Computed values

According to r²SCAN, FeSn (iron monostannide) (space group C2/m) has a ΔH_f of 0.1 eV atom⁻¹.
According to r²SCAN, AcYGeO5 (space group C2/c) has a ΔH_f of -3.1 eV atom⁻¹.
At the r²SCAN+U level, VCs3OF5 (space group I4mm) shows a ΔH_f of -3.0 eV atom⁻¹.
At the r²SCAN+U+rVV10 level, RbPbCrCl6 (space group P312) shows a ΔH_f of -1.6 eV atom⁻¹.